When a two-dimensional crystal of O2 Pb1 Sn1 (biaxially strained in plane by +4%) is calculated with GGA-PBE, the calculated energy gap is 2.02 eV.
When Al1 In1 O3 in R32 (-1.5% strain applied along the [1-100] axis) is calculated with GGA-PBEsol, the calculated energy gap is 2.50 eV.
When As5 Ga5 In1 P1 in Cm is calculated with GGA-PBE (remark: doubtful: the gap is so narrow that the bands may be crossed or inverted), the calculated energy gap is 0.09 eV.
When N6 W1 Zr5 in C2/m is calculated with GGA-PBEsol, the calculated energy gap is 0.00 eV.
We ran LDA on As1 Ca1 Co2 P1 in I4mm and found that its calculated energy gap is 0.00 eV.
When HgMg3S2Se2 in P3m1 (-3% biaxial strain in the (11-20) plane) is calculated with GW (G0W0@PBE), the calculated energy gap is 1.85 eV.
When C3 Ge1 Si4 in P63mc (-1.5% strain applied along the [0001] axis) is calculated with GGA-PBEsol, the calculated energy gap is 0.00 eV.
When Fe6 Ge3 Lu1 Si3 in P-6m2 (+1.6% strain applied along the [0001] axis) is calculated with GGA-PBEsol, the calculated energy gap is 0.00 eV.
We ran HSE06@PBE on ordered Ga0.75Al0.25Sb in Pmm2 (+0.75% strain applied along the [010] axis) and found that its calculated energy gap is 0.86 eV.
We ran GGA-PBEsol on pyrochlore cadmium pyrotantalate (+2.25% [001]/[110] shear strain) and found that its calculated energy gap is 1.97 eV. Experimentally, unstrained Cd2Ta2O7 (Fd-3m) has a band gap of 3.35 eV.
We ran revPBE on C3 Nb2 Ta1 in R32 (+3% strain applied along the [0001] axis) and found that its calculated energy gap is 0.00 eV.
We ran HSE06@PBE on Lu1 O3 Y1 in R-3c and found that its calculated energy gap is 5.46 eV.
We ran HSE06 on ordered Cd0.25Mg0.75O in P3m1 and found that its calculated energy gap is 2.59 eV.
We ran GGA-PBE on K1 La1 O6 Zr2 in Pmm2 (P = 4 GPa) and found that its calculated energy gap is 3.29 eV.
We ran GGA-PBE on ordered Cd0.25Zn0.75Se0.75Te0.25 in Pmm2 (+1.8% [010]/[100] shear strain) and found that its calculated energy gap is 0.69 eV.
We ran GGA-PBEsol on Fe2 Ni5 Pt1 in Pmmm ((001) biaxial strain, ε = -3%) and found that its calculated energy gap is 0.00 eV.